Calculated properties

[SevenNet-l3i5 (machine-learned potential)] MnNi6Al (P4/mmm): energy of formation = -0.28 eV/atom
[r²SCAN] W4RuRhAl6 (P-3m1): energy of formation = -0.33 eV/atom
[r²SCAN] TaV3Ir2Co4 (Pmc2_1): energy of formation = -0.22 eV/atom
[r2SCAN+rVV10] Mo2TiSe6 (P-31m): energy of formation = -0.75 eV/atom
[vdW-DF2] Sr2LuFeO6 (Fm-3m): energy of formation = -2.84 eV/atom
[r2SCAN+rVV10] WMo2Ni (R-3m): energy of formation = 0.39 eV/atom
[PBEsol] Cs2AgRhF6 (Fm-3m): energy of formation = -1.97 eV/atom
[PBE+U] Y4Fe2TiO10 (I4/mmm): energy of formation = -2.94 eV/atom
[N12] Sr2Pt4AgP3 (P-4m2): energy of formation = -0.64 eV/atom
[GAM] C10H8Br2F2Sb2Pt (P-1) (remark: doubtful: it includes the strain energy of another functional's geometry): energy of formation = -0.09 eV/atom
[r2SCAN+D4] C14H10Ga2Cl4O4 (P-1): energy of formation = -0.54 eV/atom
[optPBE-vdW] In3AlN3Sb (Pm) (remark: doubtful: it includes the strain energy of another functional's geometry): energy of formation = -0.09 eV/atom
[PBEsol] Sc4IrCoFe2 (R-3m): energy of formation = -0.36 eV/atom
[PET-OMat-S (machine-learned potential)] V4ZnC2As (P-6m2): energy of formation = -0.46 eV/atom
[WC] HgMg2S2Te (P3m1) (remark: doubtful: it includes the strain energy of another functional's geometry): energy of formation = -0.86 eV/atom
[PBEsol] CsMnFeO6 (P-31c) (remark: not the ground state): energy of formation = -1.32 eV/atom